Simulation summary

According to optB88-vdW//rev-vdW-DF2, BH2OC(CH3)(CHC(CH3)(O))* → BHOC(CH3)(CHC(CH3)(O))* + H* on Ir(211) (remark: the same calculation in rev-vdW-DF2 missed its lab check; the path may not begin at the reactant's pose; no saddle, as the path falls straight to the products) has a barrier along the proposed path, relative to the gas-phase reactant of -2.51 eV.
According to r²SCAN+rVV10//rev-vdW-DF2, the dissociation of adsorbed H2 into 2 H adatoms on Mo(110) with N(CH3)2 preadsorbed at 4.5 nm⁻² (surface cell area 1.12 nm²) (remark: the same calculation in rev-vdW-DF2 missed its lab check on clean surfaces' barriers; the layer rearranges into a higher form than its reference, and a lower one may exist; any barrier to entering the layer is left out; no saddle, as the path falls straight to the products; the top lies below the separated reactants or products) has a barrier along the proposed path, relative to the gas-phase reactant of -0.16 eV.
At the RPBE//rev-vdW-DF2 level, the reaction Al(CH3)3* → Al(CH3)2* + CH3* on Ru(0001) precovered with 11.8 F per nm² (1.02 nm² cell) (remark: any barrier to entering the layer is left out; no saddle, as the path falls straight to the products; the top lies below the separated reactants or products) shows a barrier along the proposed path, relative to the gas-phase reactant of -0.50 eV.